{"compound": "tetragonal IrCa₂H₅", "space_group": "I4mm", "method": "r²SCAN with independent particles and r²SCAN's gap", "electronic permittivity by independent particles": 6.30, "spread of the onset of absorption between polarisations [eV]": 0.28}